Simulation summary

[scalar-relativistic ωB97M-V] isolated system of one neutral hydrogen atom and one neutral molybdenum atom, state: lowest found, energy reference: free atoms (remark: not checked against measurements): interatomic potential at 0.6 Å = 63.09 eV, interatomic potential at 0.7 Å = 36.63 eV, interatomic potential at 0.8 Å = 21.56 eV, interatomic potential at 0.9 Å = 12.54 eV, interatomic potential at 1 Å = 6.904 eV, interatomic potential at 1.1 Å = 3.278 eV
[HSE06 on r²SCAN+rVV10 geometries] free-standing Hf0.5Zr0.5O2 slab (parent phase: non-polar orthorhombic Pbcn, orientation: (100), cation layers: 6), indexed on a 4.9 × 5.7 × 5.2 Å cell, Hf and Zr in alternate planes, in-plane lattice relaxed, with areas as cut, bare (remark: not checked against measurements): specific surface energy (mean of both faces) = 1.8 J/m^2, ΔE vs. bulk monoclinic (P21/c) = 634.3 meV per cation, parent bulk phase energy with the monoclinic (P21/c) bulk set to zero = 84.1 meV per cation, absolute value of the vacuum-level discontinuity across the film = 0.00 eV
[r²SCAN+rVV10] HfO2 (Pca2₁) doped with Si at 6.25% of the cation sublattice, (001) film, -3% epitaxial strain, one Hf30Si2O64 SQS supercell (remark: not checked against measurements): mean static k value at fixed strain = 19.7, static relative permittivity εr along the film normal at constant strain = 22.2, mean optical dielectric constant = 4.69, κ along the long axis a (static, fixed strain) = 17.5, low-frequency dielectric constant along [010], clamped cell = 19.4, κ along the polar axis c (static, fixed strain) = 22.2
[optB88-vdW//rev-vdW-DF2] reaction Mo(CH2CHCH2)Cp(CO)2* → Mo(cyclo[CCHCHCHCH])(CH2CHCH2)(CO)2* + H* on Mo(110) precovered with 1.1 (Cp) per nm², in-plane cell area 1.75 nm² (remark: the same calculation in rev-vdW-DF2 missed its lab check on clean surfaces' barriers; it may split as it lands): intrinsic activation energy of the surface step, from the adsorbed reactant = 0.93 eV